Computed values

K2AgSb3O9 [Pn-3], self-trapped electron; DFT (r2SCAN) (remark: no self-trapped carrier was found); energy gain upon self-trapping: 0.00 eV
α-TeO2 [P41212], self-trapped hole; DFT (r2SCAN); energy gain upon self-trapping: 0.36 eV; energy level above the valence band maximum: 0.94 eV; strain energy of the distorted lattice: 0.58 eV
Pt2SnS6 [C2/m], excess electron self-trapped as a small polaron; r2SCAN+rVV10 (remark: no self-trapped carrier was found); energy gain upon self-trapping: 0.00 eV
La4N2Se3 [C2/c], self-trapped electron; r2SCAN+rVV10 (remark: no self-trapped carrier was found); energy gain upon self-trapping: 0.00 eV